Calculations on a perovskite SrTiO3/LaAlO3 (111) superlattice (period of 2 + 2 cation planes, relaxed to zero stress, space group P1, axes a_pc ≤ b_pc ≤ c_pc) with DFT-PBEsol (remark: not checked against measurements; functionals give different space groups; the cell is polar, so this may be a frozen ferroelectric's response; omits the quantum motion that keeps real SrTiO3 non-polar) yield a polarization estimated from nominal ionic charges of 4.6 μC cm⁻².
Calculations on AlClF2* → AlF2* + Cl* on the Al-terminated RuAl(100) surface with rev-vdW-DF2 (remark: this method missed its lab check) yield a forward activation barrier from the adsorbed reactant of 0.85 eV and an E_TS relative to the gas-phase reactant of -1.93 eV.